Q: What does hybrid DFT (HSE06) give for the H$_{\mathrm{i}}^{0}$ defect in rhombohedral AlAg$_2$NaF$_6$ in R$\bar{3}$ (30-atom cell, chemical potentials of the pure elements) (remark: doubtful: it includes the strain energy of another functional's geometry)?
A: The formation energy E$_f$ is 2.08 eV.

Q: What does hybrid DFT (HSE06) give for the V$_{\mathrm{Ir}}^{0}$ defect in cubic Ni$_4$IrNb in F$\bar{4}$3m (24-atom cell, chemical potentials of the pure elements) (remark: doubtful: it includes the strain energy of another functional's geometry)?
A: The formation energy E$_f$ is 2.69 eV.

Task: estimate the DFT (r2SCAN) result for the C$_{\mathrm{i}}^{0}$ defect in hexagonal Cr$_6$ZrP$_4$ in P$\bar{6}$m2 (33-atom cell, chemical potentials of the pure elements) (remark: doubtful: the cells may be in different spin or electronic states, so their differences needn't come from the stated change).
Answer: formation energy E$_f$ -0.33 eV

Q: What does DFT (PBEsol) give for the V$_{\mathrm{Ge}}^{0}$ defect in rhombohedral Ga$_3$Pd$_4$Ge in R3 (32-atom cell, chemical potentials of the pure elements)?
A: The formation energy E$_f$ is 1.48 eV.

Task: estimate the vdW-DF-C09 result for the Cr$_{\mathrm{Nb}}^{0}$ defect in hexagonal Cr$_3$Nb$_2$Si in P6$_3$/mmc (36-atom cell, chemical potentials of the pure elements) (remark: doubtful: it includes the strain energy of another functional's geometry).
Answer: formation energy E$_f$ 1.50 eV

Task: estimate the SevenNet-l3i5 (machine-learned potential) result for the Ir$_{\mathrm{Mn}}^{0}$ defect in tetragonal RhIrMnTa in I$\bar{4}$m2 (32-atom cell, chemical potentials of the pure elements).
Answer: formation energy E$_f$ -0.44 eV

Q: What does DFT (r2SCAN) give for a neutral Al vacancy (next to 6 Al and 6 Ti) in Ti4WAl2C3 in R3m (40-atom cell, from the pure elements)?
A: The formation energy E$_f$ is 3.19 eV.

Task: estimate the hybrid DFT (HSE06) result for the V$_{\mathrm{Pt}}^{0}$ defect (8-fold site) in tetragonal Zn$_2$CuPt$_2$Ti$_2$Mg in P$\bar{4}$m2 (32-atom cell, chemical potentials of the pure elements) (remark: doubtful: it includes the strain energy of another functional's geometry).
Answer: formation energy E$_f$ 3.96 eV

Q: What does r2SCAN+rVV10 give for a neutral As interstitial in InGa7P7As in Cm (32-atom cell, from the pure elements) (remark: doubtful: it includes the strain energy of another functional's geometry)?
A: The formation energy E$_f$ is 3.91 eV.

Task: estimate the PET-OMat-S (machine-learned potential) result for the Ru$_{\mathrm{Zr}}^{0}$ defect in tetragonal RuZr$_4$ in I4/m (25-atom cell, Ru-rich growth conditions).
Answer: formation energy E$_f$ -0.01 eV

Task: estimate the rVV10 result for a neutral S vacancy (site 1 of 7) in Mo4S7Te in P3m1 (36-atom cell, from the pure elements).
Answer: formation energy E$_f$ 3.15 eV

Task: estimate the DFT (LDA) result for the S$_{\mathrm{Sn}}^{0}$ defect in trigonal SnCd$_2$S$_2$Se in P3m1 (24-atom cell, chemical potentials of the pure elements) (remark: doubtful: it includes the strain energy of another functional's geometry).
Answer: formation energy E$_f$ 1.62 eV

Task: estimate the SevenNet-0 (machine-learned potential) result for the V$_{\mathrm{C}}^{0}$ defect in trigonal Ti$_6$CN in P$\bar{3}$1c (48-atom cell, chemical potentials of the pure elements).
Answer: formation energy E$_f$ 2.19 eV

Q: What does r2SCAN+rVV10 give for a neutral Ga vacancy in FeInGaO4 in Imma (28-atom cell, from the pure elements)?
A: The formation energy E$_f$ is 2.94 eV.

Task: estimate the r2SCAN+SOC result for the V$_{\mathrm{Hf}}^{0}$ defect (site 3 of 4) in orthorhombic Zr$_2$Hf$_4$C$_3$N$_3$ in Pmm2 (24-atom cell, chemical potentials of the pure elements).
Answer: formation energy E$_f$ 6.19 eV

Q: What does PET-MAD-S 1.6 (machine-learned potential) give for the V$_{\mathrm{Pd}}^{0}$ defect (11-fold site) in tetragonal ZnPd$_5$Nb in P4/mmm (28-atom cell, chemical potentials of the pure elements)?
A: The formation energy E$_f$ is 2.04 eV.

Q: What does LAK give for the As$_{\mathrm{Bi}}^{0}$ defect in rhombohedral Bi$_2$AsSe in R$\bar{3}$m (28-atom cell, chemical potentials of the pure elements) (remark: doubtful: it includes the strain energy of another functional's geometry)?
A: The formation energy E$_f$ is -0.18 eV.

Task: estimate the N12 result for the V$_{\mathrm{W}}^{0}$ defect (site 3 of 3) in orthorhombic MoW$_3$Nb$_2$C$_6$ in Pmm2 (48-atom cell, chemical potentials of the pure elements) (remark: doubtful: it includes the strain energy of another functional's geometry).
Answer: formation energy E$_f$ 6.26 eV

Q: What does PBEsol+SOC give for the Li$_{\mathrm{Pb}}^{0}$ defect in CsCl-type PbLi (32-atom cell, Pb-rich growth conditions) (remark: doubtful: it includes the strain energy of another functional's geometry)?
A: The formation energy E$_f$ is 0.56 eV.

Q: What does r2SCAN+D3(BJ)-ATM+SOC give for the V$_{\mathrm{C}}^{0}$ defect (next to 6 Ti) in rhombohedral W$_2$Ti$_2$C$_3$ in R3m (28-atom cell, chemical potentials of the pure elements)?
A: The formation energy E$_f$ is 1.84 eV.

Q: What does DFT (r2SCAN) give for the V$_{\mathrm{Ti}}^{0}$ defect in tetragonal CoTiGe$_2$ in P4/nmm (32-atom cell, chemical potentials of the pure elements)?
A: The formation energy E$_f$ is 2.88 eV.

Task: estimate the vdW-DF result for a neutral Ca vacancy in Ca2LaCu4Ga2 in C2/m (27-atom cell, from the pure elements) (remark: doubtful: it includes the strain energy of another functional's geometry).
Answer: formation energy E$_f$ 2.01 eV

Q: What does hybrid DFT (HSE06) give for the V$_{\mathrm{Rh}}^{0}$ defect in orthorhombic Pt$_2$RhB in Pmmn (32-atom cell, chemical potentials of the pure elements) (remark: doubtful: it includes the strain energy of another functional's geometry)?
A: The formation energy E$_f$ is 1.34 eV.

Q: What does DFT (PBEsol) give for the V$_{\mathrm{H}}^{0}$ defect in B1 potassium hydride (32-atom cell, K-rich growth conditions)?
A: The formation energy E$_f$ is 0.58 eV.

Q: What does r2SCAN+rVV10 give for the Fe$_{\mathrm{Cu}}^{0}$ defect in tetragonal Al$_2$CuRh$_2$FeTi$_2$ in P$\bar{4}$m2 (32-atom cell, chemical potentials of the pure elements) (remark: doubtful: it includes the strain energy of another functional's geometry)?
A: The formation energy E$_f$ is -0.14 eV.

Q: What does DFT (PBEsol) give for the Ru$_{\mathrm{Ge}}^{0}$ defect in orthorhombic Ru$_2$YGeC in Cmcm (30-atom cell, chemical potentials of the pure elements)?
A: The formation energy E$_f$ is 1.49 eV.

Task: estimate the DFT (PBEsol) result for a neutral Mo vacancy (next to 6 Mo and 2 Ru) in Mo8Ru in I4/mmm (27-atom cell, Ru-rich).
Answer: formation energy E$_f$ 2.16 eV

Q: What does BLYP give for the V$_{\mathrm{S}}^{0}$ defect (site 1 of 6) in rhombohedral Hg$_3$Cd$_4$S$_6$Se in R3m (42-atom cell, chemical potentials of the pure elements) (remark: doubtful: it includes the strain energy of another functional's geometry)?
A: The formation energy E$_f$ is 1.85 eV.

Q: What does DFT (PBEsol) give for a neutral Sn vacancy (site 1 of 3) in La2Pd3IrSn4 in P-4m2 (30-atom cell, from the pure elements) (remark: doubtful: the cell's symmetry or starting geometry may have kept it from a lower structure)?
A: The formation energy E$_f$ is 2.45 eV.

Task: estimate the PET-OMAD-S (machine-learned potential) result for a neutral Ba-on-Sr antisite in Ba2SrCa in P4mm (32-atom cell, from the pure elements).
Answer: formation energy E$_f$ -0.01 eV

Task: estimate the DFT (PBEsol) result for a neutral Sn vacancy (site 2 of 3) in Ca2IrSn8 in P4/mmm (33-atom cell, from the pure elements).
Answer: formation energy E$_f$ 0.93 eV

Task: estimate the DFT (r2SCAN) result for a neutral O interstitial in Sc6InN7 in R-3 (28-atom cell, from the pure elements).
Answer: formation energy E$_f$ 0.98 eV